{"formula": "Ru–ring bond cleavage in adsorbed Ru(cyclo[C(CHCH3)CHCHCHCH]) on Ru(10-11), giving Ru* and cyclo[C(CHCH3)CHCHCHCH]*", "xc": "harmonic transition-state theory on r2SCAN+rVV10//rev-vdW-DF2", "remark": "the same calculation in rev-vdW-DF2 missed its lab check on barriers", "log10 of the forward rate constant in s⁻¹ (200 °C)": 10.3, "log10 of the forward rate constant in s⁻¹ (300 °C)": 10.7, "log10 of the forward rate constant in s⁻¹ (400 °C)": 11.1, "log10 of the backward rate constant in s⁻¹ (300 °C, per site at unit coverages)": 8.1}
{"formula": "gas-phase dissociation AlMe(acac)⁻ → Al(acac) + CH3⁻", "case": "acac: acetylacetonato", "xc": "ωB97M-V//ωB97X-D3(BJ)", "remark": "not checked against measurements; a ground state's spin is unsure", "dissociation energy at 0 K [eV]": 2.46}